Calculated properties

LAK on r2SCAN geometries run on amorphous In-Ga oxide (In:Ga = 1:5), Ga atom (bonded to 4 O; 3.73 Å from the defect) at interstitial H (charge +1; as a hydroxyl; nearest metals Ga at 2.4 Å, Ga at 2.5 Å, Ga at 2.7 Å, Ga at 2.7 Å and In at 3.5 Å) (remark: such values missed their lab check; a learned potential made the glass; includes a lasting rearrangement of the glass; the sign means little, as η is near 1) finished: quadrupole coupling C_Q of ⁷¹Ga = 15.8 MHz
DD-PBE0 on HSE06 geometries run on monoclinic ZrO2 (P21/c), Ca on Zr's site next to Ta on Zr's site, charge 0, spin 1/2, about C1 symmetry, nucleus: Zr with 7 O at 2.07 to 2.22 Å, 2.22 Å from the atom with the most spin (remark: this charge is never the stable one) finished: quadrupole coupling eQVzz/h of ⁹¹Zr = -29.7 MHz, net spin on the atom (in its Voronoi cell) = -0.014 electrons
r2SCAN+rVV10 run on bare NiSi(010), in the setting Pnma, whose b is the shortest axis, surface Si atom (bonded to 4 Ni, and to Cl and Nb of the adsorbate; 0.2 Å above the adsorbate-free surface's top heavy atom) beside reacted NbCl5 (split into Cl3Nb (on Ni and Si), Cl (on Si) and Cl (on Ni and Si)), coverage 0.89 per nm² (remark: the thin slab distorts; the surface is metastable, as it has a lower form; other products may be lower) finished: shortest bond length Si-Ni = 2.38 Å, longest bond length Si-Ni = 2.74 Å, bond length Si-Cl (to the adsorbate) = 2.22 Å, bond length Si-Nb (to the adsorbate) = 2.61 Å
HSE06 run on amorphous mixed oxide of indium, gallium and zinc in the atomic proportions 10:1:1, O vacancy (charge +1; the missing O was bonded to 3 In; nearest metals In at 2.2 Å, In at 2.3 Å, In at 2.8 Å, Zn at 3.6 Å and In at 3.7 Å) (remark: not checked against measurements; a learned potential made the glass; it may ionize in a larger cell) finished: energy relative to the mean of the two neighbouring charge states (positive if this form is never stable) = 0.98 eV
ωB97M-V//ωB97X-D3(BJ) run on HfI4 + GeH3 → HfI3 + GeH3I (abstraction, gas phase) (remark: this method missed its lab check on transition metals' reaction enthalpies; strong spin-orbit coupling is left out) finished: reaction enthalpy at 298 K = 61.1 kJ/mol, Gibbs energy of reaction at 100 °C and 1 bar = 51.9 kJ/mol, Gibbs energy of reaction at 200 °C and 1 bar = 48.8 kJ/mol, Gibbs energy of reaction at 300 °C and 1 bar = 45.6 kJ/mol, Gibbs energy of reaction at 400 °C and 1 bar = 42.4 kJ/mol
PBEsol ΔSCF on r2SCAN+rVV10 geometries run on bare 2×2 adatom–rest-atom reconstructed (111) face of Si, C atom (in CH3; bonded to 3 H, and to Si of the surface) of reacted AlMe2Cl (split into CH3AlCl (on Si) and CH3 (on Si)), adsorption density 0.65 nm⁻² (remark: not checked against measurements; the real surface's full reconstruction is left out; other products may be lower) finished: core-level C 1s binding-energy shift (relative to C bonded to 3 H and Al in gaseous AlMe2Cl) = -1.00 eV
r2SCAN run on titanium disilicide (TiSi2) (Cmcm, #63), Ta diffusion via vacancies, Ti-site substitution plus Ti vacancy, a < c < b cell convention (remark: not checked against measurements) finished: solute-vacancy binding energy (positive if they attract) = 0.18 eV
harmonic transition-state theory on optB88-vdW//rev-vdW-DF2 run on the reaction Hf(CH3)2* + H* → Hf(CH3)* + CH4* on Hf/N-terminated HfN(100) (remark: the same calculation in rev-vdW-DF2 missed its lab check on barriers; only an estimate, as no saddle converged) finished: log10 of the forward rate constant in s⁻¹ (200 °C, per site at unit coverages) = -1.1, log10 of the forward rate constant in s⁻¹ (300 °C, per site at unit coverages) = 1.7, log10 of the forward rate constant in s⁻¹ (400 °C, per site at unit coverages) = 3.6, log10 of the backward rate constant in s⁻¹ (300 °C, per site at unit coverages) = 11.9
r2SCAN run on Pca2_1 ZrO2:Mg with 3.12% Mg on the cation sublattice and 1.56% compensating plus 3.12% uncompensated V_O on the O sublattice, stress-free, one Zr31MgO61 SQS, monodomain, 1 = long axis, 3 = polarization direction with fluorite as the nonpolar reference (remark: not checked against measurements) finished: elastic constant C44 = 71 GPa, elastic constant C55 = 68 GPa, elastic constant C66 = 103 GPa
HSE06 run on wurtzite AlN (P63mc), Ca on Al's site next to Ca on Al's site, in its lowest form at each charge (remark: the spin is unsure; not checked against measurements) finished: transition level above the valence band top at a hydrostatic volume change of -1.5% (+1/0) = 0.599 eV, transition level above the valence band top at a hydrostatic volume change of +1.5% (+1/0) = 0.605 eV, transition level above the valence band top at -2% biaxial strain in the (001) plane (+1/0) = 0.786 eV, transition level above the valence band top at +2% biaxial strain in the (001) plane (+1/0) = 0.433 eV, transition level above the valence band top at -1% strain under uniaxial stress along [100] in the most favourable orientation (+1/0) = 0.643 eV, transition level above the valence band top at +1% strain under uniaxial stress along [100] in the most favourable orientation (+1/0) = 0.573 eV
B3LYP-D4/C-PCM run on first intermediate in the aqueous cleavage of the Si-P bond of Si(OH)3-PH2 (a cluster model of phosphorus-doped silicon) by F⁻, 3 further explicit waters, etchant at 1 mol/L, associative path; at this point: adduct finished: Si-P distance (bond to the leaving group) = 2.287 Å, Si-F distance (new bond) = 1.764 Å, angle between the new bond and the bond to the leaving group = 88 degrees
r2SCAN run on H interstitial near the amorphous La2O3/amorphous HfO2 interface, 2.6 Å from interface 1 in a-HfO2, bonded to 1 O for q = +1 and to 1 Hf + 2 La for q = -1 (remark: one site in one model; a metastable level in HSE06; the H stays a proton, with its electrons on the stack's own atoms; not converged with the cell's size; a charge may be bound only by the small cell; the same calculation in HSE06 missed its lab check) finished: transition level above valence band of amorphous La2O3 (+1/0) = 3.53 eV
HSE06 run on β-yttrium trifluoride, P interstitial (P_i) (remark: a lower state may be missing; the host's gap may be too narrow; this method missed its lab check) finished: transition level above valence band (-1/-3) = 7.50 eV, transition level below conduction band (-1/-3) = 2.72 eV
optB86b-vdW on r2SCAN geometries run on TiC (Fm-3m), Ir migration by the vacancy mechanism, on Ti's site, paired with a vacancy of Ti, rich limits set by the pure elements or spontaneous vacancies, ignoring other compounds (remark: the same calculation in r2SCAN missed its lab check; diffusion in real samples may be far faster) finished: activation energy of diffusion with equilibrium vacancies (Ti-rich) = 10.90 eV, activation energy of diffusion with equilibrium vacancies (C-rich) = 10.04 eV
HSE06 ΔSCF on r2SCAN geometries run on 4H-silicon carbide (P63mc, #186), Cl dopant on a C site complexed with a C vacancy (ClC–VC), 4H polytype, charge +3, on the C site with 4 Si at 1.89 Å and the C site with 4 Si at 1.88 to 1.90 Å, atom: Cl with 4 Si at 2.24 to 2.61 Å, part of the defect (remark: such values missed their lab check, which had only other elements) finished: core-level Cl 2p binding-energy shift (relative to Cl on C's site at charge +3) = -0.37 eV
PBEsol run on Pt (Fm-3m), free-standing 0.68 nm thick (111) film, 3 atomic layers, with 7.5 N atoms/nm² adsorbed in an ordered layer on the top face (remark: not checked against measurements; the adsorbed layer is unstable against desorbing as molecules) finished: adsorption energy per N atom (against ½ N2, negative if bound, without zero-point energy) = 0.44 eV
PBEsol run on lone Pt adatom at a square-microfaceted A step on Ti(0001) (remark: the program warned about an electronic state) finished: energy at the step's foot relative to the terrace = -0.446 eV
harmonic transition-state theory on r2SCAN+rVV10//rev-vdW-DF2 run on dissociation of adsorbed Si2H6 into 2 adsorbed SiH3 on Mo(321) at a F precoverage of 10.8 nm⁻², supercell area of 1.11 nm² (remark: the same calculation in rev-vdW-DF2 missed its lab check on clean surfaces' barriers; the layer rearranges into a higher form than its reference, and a lower one may exist; the barrier may be too low, as DFT didn't follow the whole path) finished: log10 of the backward rate constant in s⁻¹ (300 °C, per site at unit coverages) = 1.9, log10 of the reaction probability per collision from the gas (300 °C, if the layer doesn't block it) = 0.0
rev-vdW-DF2 run on HfO2(001) (monoclinic, hydroxylated, 7.6 bridging OH/nm²), band of the antisymmetric Hf-O stretch of O bonded to three Hf (the 3rd highest in wavenumber of 3 such; one mode per cell) at the reacting site after the step O-H* + O-HfCl3* → (O)2HfCl2* + HCl (earlier: HfCl4 binds at O-H and loses Cl as HCl; one surface proton had also moved), 1.1 nm² surface cell (remark: the product may have lower forms) finished: mean length of the stretching bonds = 2.006 Å
r2SCAN+rVV10//rev-vdW-DF2 run on the reaction AlH(CH3)2Cl* → AlH(CH3)2* + Cl* on Al/Ru-terminated RuAl(110) (remark: the same calculation in rev-vdW-DF2 missed its lab check; the saddle is mainly another motion than the bond's breaking; the slab's lower magnetic state isn't used; further bonds break past the saddle) finished: activation barrier from the adsorbed reactant = 0.01 eV
LAK ΔSCF on r2SCAN geometries run on amorphous mixed oxide of indium, gallium and zinc in the atomic proportions 3:2:1, O atom (neighbours Zn at 1.90 Å (which has 4 O), In at 2.08 Å (5 O), In at 2.10 Å (6 O)), defect-free quenched configuration #6 (remark: not checked against measurements; a learned potential made the glass) finished: core-level O 1s binding-energy shift (relative to its element's mean in the defect-free film) = -0.92 eV
rev-vdW-DF2 run on pristine GaN(10-10), band of the antisymmetric Ga-N stretch of N bonded to three Ga and Hf (mixed with the motion of the slab's own bonds; Ga-N stretch of N bonded to three Ga and Hf; the 2nd highest in wavenumber of 3 such; 2 modes per cell) at the reacting site after the step HfCl4 → HfCl3* + Cl*, 1.0 nm² surface cell (remark: the product may have lower forms) finished: mean length of the stretching bonds = 1.979 Å
r2SCAN + T-matrix and Boltzmann transport run on aluminum antimonide (AlSb), Fe interstitial (Fe_i), charge q = 0, 2S = 2, n_def = 1×10²⁰ cm⁻³, T = 300 K, BTE-RTA (remark: this method missed its lab check; leaves out scattering by the defect's spin or reorientation) finished: phonon frequency (below which 50% of the heat is carried) = 1.4 THz, phonon mean free path (below which 50% of the heat is carried) = 250 nm
LC-ωPBE-D3(BJ)/SMD//B3LYP-D4 run on Si-Si bond cleavage in Si(SiH3)(OH)2-SiH3 (a cluster model of silicon) by OH⁻ in aqueous solution, no further explicit waters, etchant at 1 mol/L, associative path (remark: this method missed its lab check; the change with temperature is unreliable; with so few waters the barrier may be far off) finished: log10 of the Eyring rate per bond in s⁻¹ (80 °C, 1 mol/L of etchant) = 4.4
HSE06 run on HfO2 on GaAs(110), Ga atom (bonded to 1 O at 2.04 Å and 3 As at 2.42 to 2.49 Å; 2.4 Å from the defect's centre; 1.1 Å into the GaAs from the interface) at an As dangling bond (backed by three Ga) (charge -1; 0.7 Å into the GaAs from the interface) in a stack (remark: one small model of the interface) finished: intrinsic-atomic-orbital (IAO) charge of Ga (ground state) = 0.26 e
PBEsol run on a single In adatom at a close-packed step of Rh(100) (remark: the same calculation in r2SCAN+rVV10 missed its lab check on metal adatoms) finished: adsorption energy at the step's foot, from the free atom (negative if bound) = -4.693 eV
rev-vdW-DF2 run on bare Co(0001), band of the bend of CH bonded to two C and two Co (the lower in wavenumber of 2 such; one mode per cell) at the reacting site after the step aniline → NHPh* + H* (aniline dissociates at a bond to H), 0.8 nm² cell (remark: not checked against measurements; the product may have lower forms) finished: infrared intensity (per cell, field normal to the surface) = 0.1 km/mol
ωB97M-V/C-PCM//B3LYP-D4 run on aqueous cleavage of the Sn-O bond of Sn(CH3)2(OH)-OSn(OH)2CH3 (a cluster model of a tin-oxo resist) by HF with H3O⁺, pathway with the new ligand coordinating to the metal first, 3 additional explicit waters, preformed etchant complex at 1 mol/L (remark: this method missed its lab check; includes the metal's uptake of water; the metal may hold too few waters; forms with a further bridge, which can be much lower, were left out) finished: Gibbs energy of the reactant complex relative to the separated reactants (25 °C) = -69.8 kJ/mol, Gibbs energy of the first transition state relative to the separated reactants (Sn-F forms and H transfer, 25 °C) = -67.5 kJ/mol, Gibbs energy of the intermediate relative to the separated reactants (with the bond whole and a new group other than water on the metal, 25 °C) = -90.8 kJ/mol, Gibbs energy of the second transition state relative to the separated reactants (Sn-O forms and Sn-O breaks, 25 °C) = -64.9 kJ/mol, Gibbs energy of the product complex relative to the separated reactants (25 °C) = -75.6 kJ/mol
binary-encounter-Bethe (BEB) theory on G0W0 levels//ωB97X-D3(BJ) run on gaseous HSO2, name: hydridodioxosulfur (remark: not checked against measurements) finished: electron energy at the peak of the ionization cross section = 90 eV
ωB97M-V/SMD//B3LYP-D4 run on oxidative attack of H2O2 on the Ge–Si bond of the Ge(OH)F2–SiH3 cluster model of SiGe in water, 3 additional explicit water molecules, 1 M etchant, stepwise oxidation (remark: this method missed its lab check; probably too high, as this functional overestimates saddles with a long O-O bond; ωB97M-V's barriers for Ge and SiGe are far above those from measured etch rates) finished: Gibbs energy barrier at 25 °C (largest rise from the reactants or any minimum reached first) = 96.6 kJ/mol, log10 of the Eyring rate per bond in s⁻¹ (25 °C, 1 mol/L of etchant) = -4.1, log10 of the second-order Eyring rate constant per bond in L mol⁻¹ s⁻¹ (25 °C, dilute limit) = 5.1
PBEsol run on a-InGaZnO4 surface at a coverage of 6.9 OH/nm², band of the Si-H stretch of SiH2 bonded to N and O (the higher in wavenumber of 2 such; one mode per cell) at the reacting site before the step O-SiH2(NEt2)* + H2O → O-SiH2(OH)* + HNEt2 (earlier: SiH2(NEt2)2 binds at O-H and loses NEt2 as HNEt2), 1.2 nm² surface cell (remark: not checked against measurements; one small patch, and a learned potential made the glass) finished: infrared intensity (per cell, field normal to the surface) = 1.0 km/mol
r2SCAN run on ordered Hf0.5Zr0.5O2 (Pc, #7), Sr dopant on a Hf site complexed with an Y dopant on a Zr site (SrHf–YZr), defect with net charge -1 in the polar orthorhombic polymorph, (001) planes occupied alternately by hafnium and zirconium finished: Bader charge of O (one atom 3.0 Å from the defect's centre) = -1.33 e, Bader charge of O (one atom 3.2 Å from the defect's centre) = -1.34 e, Bader charge of O (one atom 3.6 Å from the defect's centre) = -1.30 e, Bader charge of O (one atom 3.7 Å from the defect's centre) = -1.33 e, Bader charge of O (one atom 3.8 Å from the defect's centre) = -1.35 e, Bader charge of O (one atom 3.9 Å from the defect's centre) = -1.36 e